DFT results

According to the study of doping limits (r2SCAN+rVV10, against HSE06's band edges), KCuPtSe5 [P21/m, monoclinic] has a p-type pinning level E_pin − E_VBM of 0.94 eV and an n-type Fermi-level limit below E_C of 0.92 eV.